Computed values

We ran HSE06 hybrid DFT on a complex of a substitutional N impurity at the O site and a substitutional W impurity at the Hf site in HZO [Pc, #7] (polar orthorhombic phase, Hf and Zr in alternate (001) planes, charge 0, spin 1/2, on the O site with 2 Hf and 1 Zr at a mean 2.11 Å, about C1 symmetry, nucleus: W with 1 N at 1.77 Å and 5 O at 1.99 to 2.30 Å, part of the defect and with the most spin) (remark: transition-metal guests' couplings missed their lab check; much of the isotropic part may be the PAW potential's error; the PAW potential made test molecules' isotropic parts too large; the orbital term is left out, and may be large; the isotropic part lacks core polarization; in a test radical the isotropic part was over 25% off the all-electron value) and found that its isotropic hyperfine parameter a for ¹⁸³W is -188 MHz.

We ran PBEsol on HSE06 geometries on a complex of a substitutional W impurity at the Hf site and a H interstitial defect in monoclinic hafnium oxide (charge -1, spin 1, about C1 symmetry, nucleus: W with 1 H at 1.64 Å and 7 O at 2.01 to 2.67 Å, part of the defect and with the most spin) (remark: transition-metal guests' couplings missed their lab check; much of the isotropic part may be the PAW potential's error; the PAW potential made test molecules' isotropic parts too large; the orbital term is left out, and may be large; the isotropic part lacks core polarization) and found that its isotropic hyperfine parameter a for ¹⁸³W is -93.2 MHz.